Calculated properties

| crystal | system | functional | remark | ²⁹Si HFC Axx (principal value of smallest magnitude) [MHz] | ²⁹Si hyperfine parameter A2 (principal values ordered by magnitude) [MHz] | largest-magnitude principal component of A(²⁹Si) [MHz] |
|---|---|---|---|---|---|---|
| diamond cubic Si | As(Si)-C(i), charge 0, spin 1/2, about Cs symmetry, nucleus: Si with 1 C at 1.85 Å and 3 Si at 2.35 to 2.44 Å, 1.85 Å from the atom with the most spin | HSE06 | sensitive to the k-mesh; the isotropic part lacks core polarization | 32.0 | 34.5 | 34.6 |